Calculations on Dy3Rh4Ge13 in Pm-3n, no. 223 with DFT (r2SCAN) yield a ΔEf of -0.53 eV per atom.
With r²SCAN+U, we obtain for YbCo7F16 in C2, no. 5 a ΔEf of -2.53 eV per atom.
With DFT (r2SCAN), we obtain for Ba4Cu3Si in Amm2, no. 38 a ΔEf of -0.11 eV per atom.
Calculations on Y2AlSi in Amm2, no. 38 with DFT (r2SCAN) yield a ΔEf of -0.74 eV per atom.
Calculations on TiPd3Zn2 in P2/m, no. 10 with DFT (r2SCAN) yield a ΔEf of -0.56 eV per atom.
With DFT (r2SCAN), we obtain for BaGa12O19 in P6_3mc, no. 186 a ΔEf of -2.17 eV per atom.
Calculations on TmTi31C32 in C2/m with DFT (r2SCAN) yield a ΔEf of -0.94 eV per atom.
With DFT (r2SCAN), we obtain for Sc2TeO6 in P321 a ΔEf of -2.70 eV per atom.
Calculations on CaYCuAs2 in P6_3mc, no. 186 with DFT (r2SCAN) yield a ΔEf of -1.27 eV per atom.
With r²SCAN+U, we obtain for 6H-SrMnO3 in P63/mmc a ΔEf of -2.54 eV per atom.
Calculations on MgPt2Al in Fm-3m, no. 225 with DFT (r2SCAN) yield a ΔEf of -0.97 eV per atom.
With DFT (PBEsol), we obtain for NaCaLa4Pt6As6 in R-3 a ΔEf of -1.10 eV per atom.
Calculations on CsLiBa2TiNb2O10 in P4/nmm with DFT (r2SCAN) yield a ΔEf of -3.02 eV per atom.
Calculations on Ti2Ni7 in P-31m, no. 162 with DFT (r2SCAN) yield a ΔEf of -0.39 eV per atom.
Calculations on TaV2O6 in P4_2/mnm, no. 136 with DFT (r2SCAN) yield a ΔEf of -2.83 eV per atom.
With DFT (r2SCAN), we obtain for LiAgSe in F-43m, no. 216 a ΔEf of -0.76 eV per atom.